Calculations on the reaction IrO(EtCp)* → IrO* + (EtCp)* on Ir(100) with RPBE//rev-vdW-DF2 (remark: this method puts whole depositions too far uphill; an adsorbate's ring lies on the surface, and has nearly left its metal) yield a ΔEr (each adsorbed species calculated separately) of -1.59 eV. With DD-RSH-CAM, we obtain for a Mo atom occupying a Pb lattice site in tetragonal TiPbO₃ (P4mm, tetragonal) (remark: a further charge may be stable) a highest stable charge state of 4 e. Calculations on the band of the O-H stretch of hydrogen-bonded OH bonded to Ga and In (the higher in wavenumber of 2 such; one mode per cell) at the reacting site before the step O-H* + O-SiH2(NEt2)* → (O)2SiH2* + HNEt2 (earlier: SiH2(NEt2)2 binds at O-H and loses NEt2 as HNEt2) on amorphous InGaZnO₄ with 6.9 OH/nm² (cell area 1.2 nm²) with r²SCAN+rVV10 (remark: such values missed their lab check in r2SCAN+rVV10; one small patch, and a learned potential made the glass; rough for a hydrogen-bonded group) yield an anharmonic vibrational frequency in the Morse approximation of 3165 cm-1. With HSE06 on r²SCAN geometries, we obtain for an In atom (bonded to 5 O; 3.03 Å from the defect) at an O vacancy with one H 2.5 Å away (charge -1; as H on metal; the missing O was bonded to 3 In and 1 Ga; the metals nearest to the vacant site are Ga at 1.6 Å, In at 2.1 Å, In at 2.2 Å, In at 2.4 Å and In at 3.6 Å) in amorphous indium gallium zinc oxide with an atomic ratio of In:Ga:Zn = 10:1:1 (remark: such values missed their lab check, which had only other elements; a learned potential made the glass; the structure isn't a minimum in HSE06; metals trap two of the electrons, and in HSE06 such forms are almost never as stable as charge +1) a ¹¹⁵In quadrupole coupling C_Q (eQV_zz/h) of -216 MHz. With harmonic transition-state theory on r²SCAN+rVV10//rev-vdW-DF2, we obtain for the reaction Ni(tmeda)Cl2* + Al(N(CH3)2)2* → Ni(tmeda)Cl* + Al(N(CH3)2)2Cl* on Al-terminated Ni2Al3(10-11) (tmeda: tetramethylethylenediamine) (remark: the same calculation in rev-vdW-DF2 missed its lab check on barriers) a log10 of the forward rate constant in site⁻¹ s⁻¹ at 200 °C and unit coverages of 7.1, a log10 of the forward rate constant in site⁻¹ s⁻¹ at 300 °C and unit coverages of 8.4, a log10 of the forward rate constant in site⁻¹ s⁻¹ at 400 °C and unit coverages of 9.2 and a log10 of the site-normalized backward rate constant in s⁻¹ at unit coverages, 300 °C of 0.4. With r²SCAN on HSE06 geometries, we obtain for a C–Ti defect pair (C_O–Ti_Zr) in monoclinic ZrO₂ (charge +1, spin 1/2, on the O site with 3 Zr at a mean 2.09 Å, about C1 symmetry, nucleus: Zr with 6 O at 2.04 to 2.28 Å and 1 C at 2.69 Å, 2.69 Å from the atom with the most spin) (remark: this charge is never the stable one) a Voronoi spin population of the atom of 0.016 electrons. With r²SCAN with half a core hole, we obtain for an O atom (neighbours Zn at 1.89 Å (which has 3 O), Zn at 1.91 Å (3 O), Zn at 1.95 Å (4 O), Zn at 2.13 Å (4 O); 2.73 Å from the defect) at an O vacancy (charge +2; the missing O was bonded to 1 Ga and 2 Zn; nearest metals Ga at 2.3 Å, Zn at 2.4 Å, Zn at 2.9 Å, Ga at 2.9 Å and Ga at 3.1 Å) in amorphous gallium zinc oxide with an atomic Ga:Zn ratio of 1:1 (1 eV smearing, energy calibration from the experimental ZnO peak position) (remark: such values missed their lab check; a learned potential made the glass) an onset energy of the oxygen K-edge NEXAFS spectrum at the 0.25 Mb level of 531.75 eV, an O K-edge XAS centroid (528–548 eV) of 538.94 eV, an O K-edge XAS peak position (1st of 2 peaks) of 533.3 eV and an energy position of oxygen K-edge XANES peak 2 of 2 of 538.2 eV. Calculations on ZrO₂:Nd (Pca2₁, 6.25% cation-site substitution, 1.56% of O sites vacant for charge balance) ((111) film with εxx = εyy = +2% in the film plane, one Zr₃₀Nd₂O₆₃ SQS supercell, homogeneous reversal via space group Pbcm, O atoms traversing the cation planes) with r²SCAN+rVV10 (remark: this method missed its lab check; real films switch at far lower fields) yield a theoretical intrinsic coercivity from the steepest slope of the polarization-reversal path, forward of 16.4 MV/cm and a theoretical intrinsic coercivity from the steepest slope of the polarization-reversal path, backward of 14.8 MV/cm. Calculations on a Si dangling bond (backed by two Si and one Ge, a centre of the Pb family) near the interface of SiO₂ on pseudomorphic Si₀.₅Ge₀.₅(001) with the in-plane lattice constant of Si (0.9 Å into the Si0.5Ge0.5 from interface 1, total charge 0, reaction: Si• + NH3 → Si-NH2 + H) with r²SCAN+rVV10 (remark: one path at one site in one model; the bonds that change differ from those named; the released atom ends up bonded, not free; may include a change elsewhere in the stack; not checked against measurements) yield a TS energy referenced to the separated reactants, neutral dangling bond and gas-phase NH₃ of 0.34 eV. Calculations on the ligand transfer F* + TiCl4 → Cl* + TiFCl3, which hands Cl to a top Al atom (originally bonded to 3 O and 3 F; already with 2 Cl in place of as many F) on fluorinated α-Al2O3(0001), with 15.3 F per nm² (1.37 nm² cell) with r²SCAN+rVV10 (remark: not checked against measurements; a surface atom is also pulled from its site) yield a reaction energy from the separated reactants to the adsorbed products, before desorption of 0.99 eV. With DD-r²SCAN + one-dimensional multiphonon theory with HSE06 coupling, we obtain for an Au–S defect pair (Au_Si–S_Si) in Si-I (total magnetic moment 2 μB for q = +1 and 1 μB for q = 0) (remark: the spin is unsure; from an extrapolated curve; other routes probably dominate; depends on where the coupling is taken; such values missed their lab check badly, and real capture can be far faster) an electron-capture cross section of the +1 charge state at 300 K, direct multiphonon process of 1.8e-21 cm². With harmonic transition-state theory on RPBE//rev-vdW-DF2, we obtain for the reaction RhCl(CO)2* → RhCl(CO)* + CO* on Rh(211) precovered with 11.2 H per nm² (1.07 nm² cell) (remark: the barrier may be too high, as the path starts above the reactants' lowest state; any barrier to entering the layer is left out; may be too fast, as any rise to the separated fragments isn't counted) a log10 of the reactive sticking coefficient at 300 °C, neglecting site blocking by the layer of 0.0. With transition-state theory on rev-vdW-DF2//r²SCAN+rVV10, we obtain for the reaction GaH(g) + H* → GaH2* (insertion in a surface bond) at a surface N atom on H-covered AlN(000-1) (H on three top atoms in four, 1.00 nm² cell) (remark: not checked against measurements) a log10 of the rate in s⁻¹ per unoccupied site for gas-phase reactant at 1 Torr crossing the barrier at 1100 °C of 3.6, a log10 of the rate in s⁻¹ per unoccupied site for gas-phase reactant at 1 Torr crossing the barrier at 1350 °C of 3.6, a log10 of the rate in s⁻¹ per unoccupied site for gas-phase reactant at 1 Torr crossing the barrier at 1600 °C of 3.7, a log10 of the rate constant in s⁻¹ from the adsorbed state at 1100 °C of 9.0, a log10 of the rate constant in s⁻¹ from the adsorbed state at 1350 °C of 9.7 and a log10 of the rate constant in s⁻¹ from the adsorbed state at 1600 °C of 10.2. Calculations on the reaction H2O(g) → OH* + H* (dissociative adsorption; OH goes to the Al atom and H to the Sb atom) at two bonded surface atoms (bare Al and bare Sb) on clean AlSb (110) (1.61 nm² surface cell) with HSE06-D3(BJ)//r²SCAN+rVV10 (remark: r2SCAN+rVV10 missed its lab check on barriers) yield an activation energy from the adsorbed state of 1.24 eV, a TS energy vs. separated reactants of 0.05 eV and a barrier for the reverse reaction of 0.88 eV. Calculations on the reaction S-H* + Si2Cl6 → S-Si(SiCl3)Cl2* + HCl (first ligand exchange; SiCl3 = trichlorosilyl) on Ge(100) (2×1) dimer surface, one SH and one H per dimer, SH on the same-side atom of successive dimers (1.28 nm² surface cell) with HSE06-D3(BJ)//r²SCAN+rVV10 (remark: r2SCAN+rVV10 missed its lab check on barriers) yield an activation energy from the adsorbed state of 0.86 eV, a TS energy vs. separated reactants of 0.29 eV, an energy barrier of the reverse surface reaction, from adsorbed products of 0.37 eV and an effective energy barrier including the desorption step (largest climb from any state to any later state) of 0.86 eV. Calculations on an O atom (bonded to 4 In; to 3 In without the defect; 3.34 Å from the defect) at an O vacancy holding two H (charge 0; as two H on metals; the missing O was bonded to 3 In; nearest metals In at 2.2 Å, In at 2.3 Å, In at 2.4 Å, In at 3.2 Å and In at 3.2 Å) in amorphous-phase In₂O₃ with r²SCAN (remark: not checked against measurements; a learned potential made the glass; with the core hole its sign may differ) yield an initial-state ΔBE(O 1s) vs. the O mean in the defect-free film of 0.12 eV and an O 1s binding energy shift in the initial-state approximation, relative to the same atom without the defect of 0.09 eV. With RPBE//rev-vdW-DF2, we obtain for CH₃C(C)C(CH)CH₃ adsorbed on the Al/Ru-terminated RuAl(110) surface (remark: the same calculation in rev-vdW-DF2 missed its lab check) an E_f (vs. CH₄(g), H₂(g)) of 6.70 eV. Calculations on a Bi atom occupying a Ti lattice site in anatase (TiO₂) (charge 0, spin 1/2, about D2d symmetry, nucleus: Ti with 6 O at 1.93 to 1.97 Å, 3.17 Å from the atom with the most spin, mean of 4 alike) with r²SCAN on HSE06 geometries (remark: this charge is never the stable one) yield a ⁴⁷Ti quadrupolar coupling constant of 15.3 MHz and a Voronoi spin population of the atom of 0.016 electrons. With r²SCAN, we obtain for In on Ta's site in amorphous Ta4N (mean over sites) (remark: not checked against measurements; a learned potential made the glass) an E_sub with μ_In and μ_Ta set to the bulk elements of 1.56 eV. Calculations on an O atom (bonded to 3 In; to 4 In without the defect; 2.94 Å from the defect) at an O vacancy with one H 3.4 Å away (charge -1; as H on metal; the missing O was bonded to 3 In and 1 Zn; the metals nearest to the vacant site are In at 1.7 Å, In at 2.0 Å, In at 2.4 Å, In at 2.5 Å and Zn at 3.7 Å) in amorphous indium zinc oxide with an atomic In:Zn ratio of 5:1 with LAK on r²SCAN geometries (remark: such values missed their lab check; a learned potential made the glass; the structure isn't a minimum in HSE06; it may ionize in a larger cell; metals trap two of the electrons, and in HSE06 such forms are almost never as stable as charge +1) yield a ¹⁷O NMR quadrupolar coupling parameter C_Q of 3.56 MHz. Calculations on an O atom (bonded to 1 In and 3 Zn; 3.67 Å from the defect) at an O vacancy (charge +2; the missing O was bonded to 1 In and 3 Zn; nearest metals Zn at 2.3 Å, In at 2.3 Å, Zn at 2.6 Å, Zn at 2.7 Å and Zn at 2.7 Å) in amorphous In-Zn oxide (In:Zn = 1:3) with r²SCAN (remark: such values missed their lab check; a learned potential made the glass) yield a ¹⁷O NMR quadrupolar coupling parameter C_Q of 4.05 MHz and a η (EFG) of 0.52. With r²SCAN, we obtain for an In interstitial in c-BN (most stable configuration on the diffusion path) (remark: not checked against measurements) a lowest principal value of the force dipole tensor at defect charge q = +1, Fermi level at the top of the valence band (positive when it dilates the crystal) of 51.3 eV, a P2 (principal elastic dipole components ordered P1 ≤ P2 ≤ P3, positive = expansive), q = +1, EF = E_VBM of 57.7 eV and a highest principal component of the elastic dipole tensor, P_max (charge state +1, Fermi level at the valence band maximum, positive for expansion of the host) of 88.7 eV. Calculations on P atoms adsorbed on the η2-phase CuAl (001) surface, Al/Cu-terminated, in the b < c < a cell setting (surface cell area 1.23 nm²) with rev-vdW-DF2 (remark: the surface itself rearranges; lies above a mixture of thinner and denser layers in rev-vdW-DF2) yield a work function at a coverage of 7.3 per nm² of 5.14 eV, a mean Bader partial charge summed over each adsorbate, at 7.3 adsorbates per square nanometer of -1.18 e, a work function at a coverage of 8.1 per nm² of 5.38 eV and a mean Bader partial charge summed over each adsorbate, at 8.1 adsorbates per square nanometer of -1.03 e. Calculations on the homogeneous gas reaction in which Ru(CO)₄ oxidatively adds PH₃ to afford RuH(PH₂)(CO)₄ with ωB97M-V//ωB97X-D3(BJ) (remark: this method missed its lab check on transition metals' reaction enthalpies) yield a ΔH_rxn at 298 K of -128.5 kJ mol⁻¹, a ΔGr at 1 bar and 100 °C of -71.4 kJ mol⁻¹, a ΔGr at 1 bar and 200 °C of -56.2 kJ mol⁻¹, a ΔGr at 1 bar and 300 °C of -41.2 kJ mol⁻¹ and a ΔGr at 1 bar and 400 °C of -26.4 kJ mol⁻¹. Calculations on substitutional Sb on the Se site in freestanding 1T-ZrSe₂ monolayer with dielectric-dependent range-separated hybrid r²SCAN (remark: such values missed their lab check) yield a (1−/0) CTL above the VBM of 0.91 eV, a (1−/0) CTL below the CBM of 0.91 eV and a CTL (0/-1) w.r.t. vacuum of -5.59 eV. Calculations on a surface Cu atom (bonded to 9 Cu, and to N of the adsorbate; 0.3 Å above the adsorbate-free surface's top heavy atom) beside intact adsorbed trimethyl(pyrrolidino)silane on bare Cu(111) slab (surface concentration Γ = 0.67 nm⁻²) with RPBE ΔSCF on r²SCAN+rVV10 geometries (remark: its lab check passed, but had no case like this) yield a Cu 2p3/2 core-level binding energy relative to EF (calibrated against one experimental peak) of 932.35 eV and a Cu 2p3/2 CLS relative to the substrate component of -0.46 eV. Calculations on a F–Y defect pair (F_O–Y_Zr) in ZrHfO₄ (Pc, monoclinic) (polar orthorhombic phase, Hf and Zr in alternate (001) planes, charge +1, spin 1/2, on the O site with 1 Hf and 2 Zr at a mean 2.11 Å, about C1 symmetry, nucleus: Hf with 7 O at 2.09 to 2.24 Å, 2.12 Å from the atom with the most spin) with HSE06 (remark: a lower, rearranged state exists) yield a Voronoi spin population of the atom of -0.010 electrons, a s-orbital spin population in the atom's PAW sphere of -0.001 electrons, a p-orbital spin population in the atom's PAW sphere of -0.001 electrons and a d contribution to the site's PAW-sphere spin magnetisation of -0.010 electrons. With HSE06, we obtain for monoclinic HfO₂ (P21/c) alloyed with Sr and W at 6.25% and 6.25% of the metal sites, respectively (relaxed lattice parameters and positions (zero stress), one Hf₂₈Sr₂W₂O₆₄ SQS, no configurational averaging) a mean static relative permittivity at constant strain of 19.7, a lowest principal static dielectric constant at constant strain of 15.9, an intermediate principal static κ at fixed strain of 20.4 and a maximum principal value of the clamped static dielectric tensor (constant strain) of 22.7. Calculations on an O atom (neighbours Ga at 1.82 Å (which has 5 O), Ga at 1.89 Å (5 O), Ga at 2.04 Å (5 O)) in amorphous indium gallium oxide with an atomic In:Ga ratio of 1:2 (non-defective cell, melt-quench realization 3) with LAK ΔSCF on r²SCAN geometries (remark: not checked against measurements; a learned potential made the glass) yield an O 1s core-level binding energy shift relative to the O average in the defect-free film of -0.19 eV. Calculations on a 4-atom Pt cluster on bare wurtzite ZnO(10-10) (lowest form found, unreacted with the surface) with HSE06+D3(BJ)//r²SCAN+rVV10 (remark: the same calculation in r2SCAN+rVV10 missed its lab check; the intact adatom is only metastable; rests on an intact structure that is metastable against reacting with the surface) yield a −E_form per atom of the adsorbed cluster, relative to isolated adatoms (positive = stable) of 1.11 eV. With RPBE//rev-vdW-DF2, we obtain for Si₃H₈ adsorbed on Si-terminated NbSi₂(101̄2) precovered with 5.2 I per nm² (surface cell area 1.53 nm²) (remark: the same calculation in rev-vdW-DF2 missed its lab check on clean surfaces; an adsorbed state may be short-lived) an adsorbate binding energy (negative = attractive) of 0.57 eV. Calculations on an adlayer of atomic Cu on Al/Cu-terminated θ-CuAl2(101) (surface cell area 1.41 nm²) with RPBE//rev-vdW-DF2 (remark: not checked against measurements) yield an average formation energy per adsorbed species at 0.7 per square nanometre, referred to solid copper of -0.13 eV.